Computed values

With r2SCAN, we obtain for Hf4RhCu (P4/mmm, no. 123) a ρph(300 K) in the ab plane of 20.38 μΩ cm, a phonon-induced electrical resistivity in the c direction at 300 K of 49.28 μΩ cm, an electron-phonon coupling parameter of 0.310 and an electron mean free path at 300 K of 6.722 nm. Calculations on BaRhAs2 (R-3m, no. 166) with r2SCAN yield a ρph(300 K) in the ab plane of 30.69 μΩ cm, a phonon-induced electrical resistivity in the c direction at 300 K of 80.48 μΩ cm, an electron-phonon coupling parameter of 0.588 and an electron mean free path at 300 K of 5.306 nm.